compound	system	method	remark	result
perovskite phase of SrTiO₃	(110) film clamped to the lattice of LaNiO3, space group Imm2, pseudocubic axes a ≤ b	r2SCAN+rVV10	not checked against measurements	a-axis length 3.883 angstrom; cell length b 3.883 angstrom; unit-cell dimension c 3.806 angstrom; cell volume per formula unit 57.34 Å3; avg. ∠M–X–M (X = anion linking MX₆ octahedra) 169.8 °; max(abs(α − 90°), abs(β − 90°), abs(γ − 90°)) 2.3 °
single Ag atom on suspended graphene with a hexavacancy (one C6 ring missing) whose 6 rim atoms are each saturated with one H	at the saddle point for penetration through the sheet	r2SCAN+rVV10	-	absolute out-of-plane displacement from the sheet mid-plane 0.00 angstrom; Bader charge of Ag 0.29 e; μ_Ag (Hirshfeld) 0.33 μ_B; total magnetization 1 μ_B; d_min(Ag–H) 2.05 angstrom; energy penalty for distorting the sheet 0.67 eV
otherwise H-covered Si(001)-2×1	reaction Si2H6(g) → Si2H5* + H* (dissociative adsorption) at the two atoms of one dimer (bare Ge and bare Ge), 2.36 nm² cell	ωB97M-V//r2SCAN+rVV10	r2SCAN+rVV10 missed its lab check on barriers	transition-state energy relative to the adsorbed state 0.60 eV; apparent barrier referenced to separated reactants 0.06 eV; ΔE‡_rev 2.08 eV; effective energy barrier (largest climb from any state to any later state on the path) 0.60 eV
Br-substituted hydroxylated α-Al₂O₃(0001), initially 15.3 bridging OH per nm², with 0.7 per nm² of them replaced by Br	1.37 nm^2 surface supercell	r2SCAN+rVV10	-	nbb,broken per simulation cell 0.0
self-trapped holes (a peroxide at charge +2) in amorphous In-Ga-Zn oxide (In:Ga:Zn = 3:2:1)	on atoms within a few Å of an O site at the top of the valence band, originally bonded to Zn at 1.89 Å, Zn at 1.95 Å, In at 2.00 Å	DD-PBE0	a learned potential made the glass; not checked against measurements, and a related check on crystals missed; a single hole may be bound too weakly; one site in one model; a lower form of another sort isn't counted	Ec − ε(2+/1+) 1.56 eV; Ec − ε(1+/0) 2.51 eV; ε(2+/1+) − Ev 1.83 eV; ε(1+/0) − Ev 0.88 eV
the gas-phase dissociative ionization e⁻ + AlH(OH)2 → AlH(OH) + OH⁺ + 2 e⁻	-	r2SCAN-D4//ωB97X-D3(BJ)	not checked against measurements	thermochemical threshold at 0 K 18.32 eV
*MoO(C₂H₅)F₃ + *H → *MoOF₃ + *C₂H₆ on Mo(110)	-	harmonic transition-state theory on r2SCAN+rVV10//rev-vdW-DF2	the same calculation in rev-vdW-DF2 missed its lab check on barriers	log10 of the forward rate coefficient in s⁻¹ per surface site at 200 °C, for unit coverages of the reactants 0.6; log10 of the forward rate coefficient in s⁻¹ per surface site at 300 °C, for unit coverages of the reactants 2.9; log10 of the forward rate coefficient in s⁻¹ per surface site at 400 °C, for unit coverages of the reactants 4.5; log10 of the site-normalized backward rate constant in s⁻¹ at unit coverages, 300 °C 3.9
atomic Cl adsorbed on α-cristobalite SiO2(101) with 4.9 Si-CH3 per nm²	coverage 0.61 per nm², reacted: on 1 Si, CH3 came loose from the slab, and in the surface 1 Si-C bond opened	r2SCAN+rVV10	not checked against measurements; other products may be lower	reactive adsorption energy relative to the gas-phase molecule (negative = exothermic) -1.23 eV